Calculated properties

| crystal | space group | system | theory | result |
|---|---|---|---|---|
| trigonal Mo₄SeTe₇ | P3m1, trigonal | - | PBEsol | calculated min. direct gap 0.629 eV |
| orthorhombic zinc thiogallate (ZnGa₂S₄) | Ama2, orthorhombic | - | PBE | formation energy -0.7 eV per atom |
| trigonal In₂NAs | P3m1, trigonal | - | LDA | V/N 21 Å³/atom |
| ZnAl2S4 | Fd-3m | - | WC | hole effective mass (harmonic mean over directions) 0.602 m_e |
| tetragonal Si₃Sn | P4̄m2, tetragonal | - | GFN1-xTB (tight binding) | V/N 24 Å³/atom |
| monoclinic LaAsO₃ | P2₁/m, monoclinic | - | PBE | V/N 15 Å³/atom |
| hexagonal PbBi₅ | P6̄2m, hexagonal | at 3 GPa | r2SCAN | calculated energy band gap 0.0 eV |
| tetragonal RuPdGe | P4/nmm, tetragonal | - | r2SCAN | D(E) averaged from about 0.2 eV below to about 0.2 eV above EF 1.175 states/eV per atom |